First-principles data

formula; symmetry; system; theory; remark; on-site IFC of Na (softest axis) [eV/Å²]; intermediate principal value of the onsite force-constant tensor Φ_ii of the sodium atom [eV/Å²]; maximum principal value of the onsite force-constant tensor Φ_ii of the sodium atom [eV/Å²]
diamond-cubic Ge; Fd-3m; substitutional Na impurity (Na_Ge), q = -3, off-site relaxation to a geometry resembling Na_i + neighboring vacancy; HSE06 hybrid DFT; "from a small supercell, whose images affect the defect strongly; rough, as an atom is too loosely held to be harmonic"; 2.0; 2.1; 5.8